Task: estimate the DFT-r2SCAN result for TaNbC (P-3m1) (remark: doubtful).
Answer: second-order elastic constant C44 113.0 GPa, VRH Poisson's ratio 0.284, longitudinal wave velocity of the polycrystalline aggregate 6.112 km s⁻¹, polycrystalline transverse sound velocity 3.357 km s⁻¹ and Debye temperature derived from elastic moduli 462.6 K

Task: estimate the PET-MAD-S 1.6 (machine-learned potential) result for Nb₂Mo₂CP₃ (#156).
Answer: second-order elastic constant C44 168.7 GPa

Q: What does MACE-MPA-0 (machine-learned potential) give for IrCu₂ (#139)?
A: The second-order elastic constant C44 is 98.54 GPa, the VRH Poisson's ratio is 0.363, the longitudinal wave velocity of the polycrystalline aggregate is 4.219 km s⁻¹, the polycrystalline transverse sound velocity is 1.958 km s⁻¹ and the Debye temperature derived from elastic moduli is 279.6 K.

Q: What does MACE-MPA-0 (machine-learned potential) give for Fe₇PtMnNi₅ (#99)?
A: The second-order elastic constant C44 is 114.8 GPa, the VRH Poisson's ratio is 0.288, the longitudinal wave velocity of the polycrystalline aggregate is 5.551 km s⁻¹, the polycrystalline transverse sound velocity is 3.030 km s⁻¹ and the Debye temperature derived from elastic moduli is 442.0 K.

Q: What does PET-OMat-S (machine-learned potential) give for NaNbSe₂ (#194)?
A: The second-order elastic constant C44 is 34.28 GPa.

Q: What does PET-OMAD-S (machine-learned potential) give for ordered In₀.₈Ga₀.₂Sb₀.₂As₀.₈ (#119)?
A: The second-order elastic constant C44 is 31.82 GPa.

Task: estimate the SevenNet-0 (machine-learned potential) result for ordered SnS₀.₅Se₀.₅ (#166).
Answer: second-order elastic constant C44 33.60 GPa, VRH Poisson's ratio 0.333, longitudinal wave velocity of the polycrystalline aggregate 3.744 km s⁻¹, polycrystalline transverse sound velocity 1.872 km s⁻¹ and Debye temperature derived from elastic moduli 209.9 K

Q: What does PET-OMat-S (machine-learned potential) give for HfTaVC2 (R3m)?
A: The second-order elastic constant C44 is 123.0 GPa, the VRH Poisson's ratio is 0.249, the longitudinal wave velocity of the polycrystalline aggregate is 5.858 km s⁻¹, the polycrystalline transverse sound velocity is 3.385 km s⁻¹ and the Debye temperature derived from elastic moduli is 480.3 K.

Q: What does PET-OMat-S (machine-learned potential) give for Hf₃Nb₃SnSb (#146)?
A: The second-order elastic constant C44 is 51.88 GPa, the VRH Poisson's ratio is 0.365, the longitudinal wave velocity of the polycrystalline aggregate is 4.043 km s⁻¹, the polycrystalline transverse sound velocity is 1.865 km s⁻¹ and the Debye temperature derived from elastic moduli is 229.6 K.

Q: What does PET-OMat-S (machine-learned potential) give for Li₂NiCuO₄ (#119)?
A: The second-order elastic constant C44 is 76.86 GPa, the VRH Poisson's ratio is 0.237, the longitudinal wave velocity of the polycrystalline aggregate is 6.825 km s⁻¹, the polycrystalline transverse sound velocity is 4.005 km s⁻¹ and the Debye temperature derived from elastic moduli is 643.8 K.

Q: What does PET-MAD-S 1.6 (machine-learned potential) give for ZrNb₄C₂N₃ (#166)?
A: The second-order elastic constant C44 is 155.7 GPa.

Task: estimate the EAM (force field) result for Pt₂Co₃Ni₃ (#99).
Answer: second-order elastic constant C44 93.92 GPa, VRH Poisson's ratio 0.362, longitudinal wave velocity of the polycrystalline aggregate 4.613 km s⁻¹, polycrystalline transverse sound velocity 2.144 km s⁻¹ and Debye temperature derived from elastic moduli 317.1 K

Task: estimate the DFT (LDA) result for yttrium monoselenide (#225) (with the lattice vectors of YS).
Answer: second-order elastic constant C44 17.33 GPa and VRH Poisson's ratio 0.343

Q: What does PET-OMat-S+D3(BJ) (machine-learned potential) give for Ba₄Bi₂O (#139)?
A: The second-order elastic constant C44 is 15.91 GPa.

Task: estimate the SevenNet-l3i5 (machine-learned potential) result for WCoSi₄ (#123).
Answer: second-order elastic constant C44 94.56 GPa

Task: estimate the DFT-PBE result for simple cubic antimony.
Answer: second-order elastic constant C44 10.63 GPa